Calculated properties

* trigonal CuNaCl2 (#156): PBE+U volume 24.7 Å³ per atom
* Bi3SbSeTe5 (Cm): r²SCAN+rVV10 volume 33.5 Å³ per atom